Computed values

| crystal | space group | case | theory | remark | result |
|---|---|---|---|---|---|
| rutile TiO2 with 2 Ga for Ti and 1 O vacancy in 8 formula units | - | lowest arrangement found, (110) film clamped to the lattice of MoO2, space group P1, the ideal rutile cell's axes a ≤ b | r²SCAN+rVV10 | this method missed its lab check; for one orientation of the dopants; the cell is polar, so this may be a frozen ferroelectric's response; r2SCAN+rVV10 missed a lab check of how strain shifts anatase's soft mode; undoped rutile TiO2 comes out much too soft | a-axis soft-mode frequency 68 cm-1; b-axis soft-mode frequency 68 cm-1; soft-mode frequency (E ∥ c) 333 cm-1; soft-mode fraction of the ionic dielectric constant along a 0.14; Δε_soft/ε_ion along b 0.25; relative weight of the soft mode in the phonon part of the permittivity (E ∥ c) 0.22 |
| W self-adatom on the (110) face of BCC W | - | unreconstructed surface, larger 126-site supercell | PBEsol | the same calculation in r2SCAN missed its lab check | hopping barrier along [001] 0.94 eV; migration barrier perpendicular to [001] 0.94 eV |
| Pbca HfO2 with 6.25% Sn cation-site substitution and 1.56% uncompensated O-site vacancies | - | relaxed lattice parameters and positions (zero stress), one Hf30Sn2O63 SQS, no configurational averaging | HSE06 on r²SCAN+rVV10 geometries | not checked against measurements | calculated bandgap energy (counting any defect levels) 3.65 eV |
| InGaZnO4 quenched into the amorphous state at 270 K ps⁻¹ | - | Ga atom (neighbours O at 1.87, 1.92, 1.98, 1.99 and 2.06 Å; nearest metal In at 3.00 Å; 4.92 Å from the defect) at an O vacancy (charge +1; the missing O was bonded to 1 In, 1 Ga and 2 Zn; nearest metals Ga at 1.8 Å, In at 2.1 Å, Zn at 2.3 Å, Zn at 2.5 Å and In at 3.6 Å) | HSE06 on r²SCAN geometries | a learned potential made the glass; this form is never the stable one in HSE06 | s-orbital spin population in the atom's PAW sphere 0.004 electrons; p-orbital spin population in the atom's PAW sphere 0.004 electrons; atomic d spin population ρ_d within the PAW radius 0.001 electrons |
| one Ru atom on free-standing monolayer graphene with three missing atoms forming a trivacancy | - | adsorbed state, 69-atom supercell of the sheet | r²SCAN+rVV10 | - | Φ (atom side) 4.47 eV |
| amorphous SiO2 with 4.1 OH per nm² | - | reaction O-SiH2I* + H2O → O-SiH2(OH)* + HI (co-reactant's ligand exchange; following O-H* + SiH2I2 → O-SiH2I* + HI; the grafted Si is bonded to one O of the surface), 1.45 nm² cell | rev-vdW-DF2//r²SCAN+rVV10 | r2SCAN+rVV10 missed its lab check on barriers; one patch of a glass that a learned potential made | activation energy with respect to the adsorbed reactant 0.67 eV; relative energy of the transition state (zero = separated reactants) 0.16 eV; reverse barrier height with respect to the products in their adsorbed state 0.82 eV |
| La4B4Cl5 | C2/m | r2SCAN structure, axes b < c < a | PBEsol | - | resistivity times electron mean free path (same λ for all states, from the directional mean of the conductivity) 105 ×10⁻¹⁶ Ω m² |
| GaN(0001) slab in which three of every four top gallium atoms carry OH and the fourth carries H2O | - | reaction OH* + BuSH → SBu* + H2O (BuSH = butanethiol), 1.05 nm² periodic slab model | rev-vdW-DF2//r²SCAN+rVV10 | r2SCAN+rVV10 missed its lab check on barriers; a lower path may exist; other bonds change too; the polar slab has an unscreened field; the slab has a lower form | energy barrier with respect to the adsorbed state 1.11 eV; ΔE_TS (vs. separated reactants) 0.53 eV |
| the gas-phase dissociation NHtBu → (CH3)2CNH + CH3 | - | parent molecule: tert-butylaminyl radical | ωB97M-V//ωB97X-D3(BJ) | not checked against measurements | BDE(0 K) 0.59 eV |
| Ru2CaGe2 | I4/mmm, no. 139 | geometry optimized at the r²SCAN level | LAK + Boltzmann transport with a constant mean free path | the same calculation in r2SCAN missed its lab check; so anisotropic that a polycrystal's value can lie far from the mean | Hall carrier concentration n_H at 295 K (from the magnitude of the mean R_H) 0.749 ×10²² cm⁻³; μ_Hall/ℓ (T = 295 K, MFP ℓ in nm) 3.49 cm2/V·s |
| diamond cubic Si | Fd-3m | S on Si's site next to interstitial N, net spin 0 μB at charge +1 and 1 μB at charge 0 | r2SCAN | depends on the cell's size; such energies were too low in their lab check | vertical luminescence energy for valence-band hole capture, initial defect charge 0 0.73 eV; vertical optical transition energy for hole ionization at q = +1 0.77 eV |
| CCHCCHCHO* → CCHCCHCO* + H* on Ru(0001) | - | - | r²SCAN+rVV10//rev-vdW-DF2 | the same calculation in rev-vdW-DF2 missed its lab check | energy barrier for the surface reaction from the adsorbed initial state 0.15 eV |